Calculated properties

When PbMn4Se2Te3 [I-4m2] (on the lattice of PbCd4Se2Te3) is calculated with DFT-PBEsol (remark: doubtful: the gap is so narrow that the bands may be crossed or inverted), the theoretical E$_{gap}$ is 0.06 eV. Measurements on unstrained GaLi3N2 (Ia-3) find an optical gap of 4.15 eV (optical absorbance). When GaLi$_{3}$N$_{2}$ [Ia$\bar{3}$] (-2% biaxial strain in the (110) plane) is calculated with DFT-PBEsol, the theoretical E$_{gap}$ is 2.51 eV. When CS$_{2}$ [P4$_{2}$/mnm] is calculated with optPBE-vdW, the V/N is 28.3 Å³ per atom. When Br$_{4}$CaK$_{2}$ [I4/mmm] (on the lattice of Rb2CaBr4) is calculated with DFT-PBEsol, the electron effective mass m* is 0.39 mₑ. We ran DD-r2SCANH on BaH$_{4}$O$_{4}$P$_{2}$ [Ccce] (-0.5% uniaxial strain along [001]) and found that its theoretical min. direct gap is 8.565 eV. We ran DFT-PBEsol on CdSe$_{4}$Sn$_{3}$ [R$\bar{3}$m] and found that its E$_{f}$ is -0.45 eV/atom. We ran optPBE-vdW on Ge9Sn [I-4] (+1.6% biaxial strain in the (001) plane) and found that its density of states N(E) averaged over approximately E$_{F}$ ± 0.2 eV is 0.040 states/eV per atom, its total energy per atom referenced to zero strain is 3.687 meV/atom and its direction-averaged in-plane stress σ$_{ip}$ (positive for tension) is 1.519 GPa. We ran optPBE-vdW on MoPd4Ag [Pmmm] (+2.4% biaxial strain in the (010) plane) and found that its density of states N(E) averaged over approximately E$_{F}$ ± 0.2 eV is 0.611 states/eV per atom, its total energy per atom referenced to zero strain is 9.751 meV/atom and its direction-averaged in-plane stress σ$_{ip}$ (positive for tension) is 3.908 GPa. We ran DFT (r2SCAN) on AlCu$_{5}$Mn [P4/mmm] (on the lattice of MnAu5Al) and found that its density of states N(E) averaged over approximately E$_{F}$ ± 0.4 eV is 0.400 states/eV per atom and its maximum atom-resolved spin moment is 4.430 μ_B. When Ga$_{2}$Ni [P4/mmm] is calculated with DFT (r2SCAN), the density of states N(E) averaged over approximately E$_{F}$ ± 0.2 eV is 0.459 states/eV per atom and the average band velocity magnitude at E$_{F}$ is 7.009 10⁵ m/s. When Ge$_{3}$Ni$_{4}$Si [Pm] (-1.5% biaxial strain in the (010) plane) is calculated with MACE-MPA-0 (machine-learned potential), the V/N is 13.2 Å³ per atom. We ran DFT (r2SCAN) on KNaRbSb [P$\bar{6}$m2] and found that its directionally averaged hole effective mass (harmonic mean) is 0.788 mₑ, its shear modulus (VRH average) is 9.27 GPa, its aggregate Young's modulus Y (VRH) is 22.96 GPa, its ΔE relative to P$\bar{3}$m1 is 5.12 meV/atom and its ν$_{VRH}$ is 0.238.